r²SCAN gives a slab model of the (001) surface of Ce2S3 (around 8 angstroms thick, outermost sulfur swapped out for tellurium) a maximum atom-resolved spin moment of 0.995 μB. GGA-PBEsol gives a Mo_{In} center in h-YInO3 (sublattice concentration 1/6) (remark: doubtful: the result may have an error that comes from the set-up or the analysis) a maximum atom-resolved spin moment of 0.507 μB. HSE06+D3 predicts that a free-standing 2D crystal of rhombohedral VSe2 [R3m] (1-layer slab) has a maximum atom-resolved spin moment of 1.257 μB. AM05 gives the (100) surface of β-RbCrCl3 [C2/m] (12.0 Å film) (remark: not the ground state) a maximum atom-resolved spin moment of 3.842 μB. HSE gives the trigonal FeCoNi2(11-20) surface [P-3m1] (t_film = 4.9 Å) a maximum atom-resolved spin moment of 3.345 μB. r2SCAN+D3(BJ) gives the tetragonal Cs2IrFCl5(100) surface [I4mm] (t_film = 3.6 Å) a maximum atom-resolved spin moment of 0.546 μB. GGA-PBEsol gives triclinic PdSi15O32 [P1] a maximum atom-resolved spin moment of 0.715 μB. r²SCAN predicts that the (11-20) surface of HNiOCl [P63mc] (8.3 Å film) has a maximum atom-resolved spin moment of 1.658 μB.